Calculated properties

Within r2SCAN meta-GGA, an O atom (bonded to 4 In; 2.68 Å from the defect) at an O vacancy (charge +2; the missing O was bonded to 4 In; nearest metals In at 2.4 Å, In at 2.4 Å, In at 2.4 Å, In at 2.5 Å and In at 3.1 Å) in am-In2O3 (remark: such values missed their lab check; a learned potential made the glass) is found to have a ¹⁷O QCC (C_Q) of 1.84 MHz and an electric-field-gradient (EFG) asymmetry η of 0.73.